{"compound": "SiC", "space_group": "F-43m", "system": "Nb on Si's site at the perfect screw dislocation, Burgers vector 1/2⟨110⟩, line along ⟨110⟩, core structure: glide set, reconstructed with a double period, one defect per 12.3 Å of line", "method": "DFT (r2SCAN)", "dNN(Nb) at the dislocation core, q = +1 [Å]": 1.97, "Löwdin atomic charge of Nb at the dislocation core (defect charge state +1) [e]": 1.19, "distance from the dislocation core center to the most stable site, q = +1 [Å]": 3.1, "excess Voronoi volume, in the undecorated dislocation core, of the lowest-energy site for defect charge +1 [%]": 2.7}
{"compound": "Mo", "space_group": "Im-3m", "system": "Nb_Mo at a ⟨100⟩-type edge dislocation, ⟨100⟩(011) slip system, dislocation line along ⟨011⟩, one defect every 8.9 Å along the dislocation", "method": "DFT-PBEsol", "nearest-neighbor distance of Nb in the bulk [Å]": 2.73, "q_Löwdin(Nb), bulk [e]": 0.05}